DFT results

Crystal  Symmetry  Case  Method  Result
C$_9$H$_{18}$B$_{10}$  P$\bar{1}$  -  r2SCAN+rVV10  electron effective mass for density of states calculations 11 m0; effective density of states in the conduction band at 300 K 9.2e+20 per cm³; energy separation to the next conduction band 0.02 eV; effective mass of holes 16 m0; m$_h$* (DOS) 13 m0; hole effective density of states (Nv) at 300 K 1.1e+21 per cm³
ThAs$_2$  P4/nmm  -  DFT (r2SCAN)  bare intraband plasma frequency ħω_p 5.00 eV; minimum unscreened plasma energy over polarizations 3.19 eV; energy of the lowest plasmon mode 16.86 eV; solar absorptance at zero transmittance 48 %; T$_{vis}$ of a 10 nm film 48 %; spectral width of the hyperbolic regime 0.00 eV
PdSnS  Pca2$_1$  -  DFT (r2SCAN)  ΔE$_{hull}$ 0.0 meV/atom; cohesive energy 3.98 eV/atom; D$_{calc}$ 7.26 g/cc; formation energy with SOC -0.539 eV/atom
FrZnAmSe$_3$  Cmcm  -  r2SCAN+rVV10  N(E$_F$) with SOC 0.47 per eV per atom
Ca$_5$Pd$_4$  C2/m  -  DFT (r2SCAN)  Ca 3d PDOS at E$_F$ (states/eV/Ca atom) 0.27; Pd 4d PDOS at E$_F$ (states/eV/Pd atom) 0.10
K3Os(SO2)(CN)4·H2O  P-1  -  r2SCAN+rVV10  bulk elastic modulus 31 GPa
La2Ir3Sb4  Pnma  193Ir Mössbauer spectrum  DFT (r2SCAN)  site-averaged isomer shift δ$_{IS}$ (rel. to Ir metal) -0.45 mm/s
KGaH$_3$BP$_2$O$_{10}$  C2/c  -  DFT (r2SCAN)  average Bader volume of K 17.6 Å3; average Bader volume of Ga 6.8 Å3; average Bader volume of H 1.8 Å3; average Bader volume of B 1.1 Å3; average Bader volume of P 2.7 Å3; average Bader volume of O 14.8 Å3